Calculated properties

Compound	Symmetry	System	Theory	Remark	Result
ordered Sc0.75In0.25N	P-43m	-	PBE	without LO-TO splitting	top zone-centre optical mode 603 cm-1
ordered TiSi0.5Ge0.5	P-6m2	under biaxial strain of -2.4% in the (0001) plane, other dimensions fixed	PBEsol	-	lowest Γ-point phonon frequency excluding acoustic modes (imaginary reported as negative) 189.6 cm-1
hcp Al	P63/mmc	-	PBE	-	density of states within about 0.2 eV of the Fermi energy 0.420 states/eV per atom; average electron speed at the Fermi level 14.66 10⁵ m/s
InPS3	Immm	-	PBE	-	ρ_calc 3.069 g cm⁻³; ⟨d_NN⟩ 2.288 Å; lattice parameter along the a axis 7.128 Å; cell parameter along the c axis 9.061 Å; mean distance between the indium site and the 4 closest atoms 3.291 Å
NaLaFeTaO6	F-43m	at 9 GPa	PBEsol	-	density of states within about 0.2 eV of the Fermi energy 0.357 states/eV per atom
CdInAlO4	Imma	-	PBE	-	lattice parameter along the a axis 6.085 Å; b-axis length 6.424 Å; cell parameter along the c axis 8.959 Å; ρ_calc 6.035 g cm⁻³; ⟨d_NN⟩ 2.025 Å; shortest bond length from In to its first coordination sphere 2.169 Å
Mg3SSe2	Imm2	-	SevenNet-l3i5 (machine-learned potential)	-	ΔE_f -1.30 eV atom⁻¹
RhCo	P3m1	P3m1 ordered phase, 38% dissimilar pairs	WC	-	net spin moment 1.04 Bohr magnetons per atom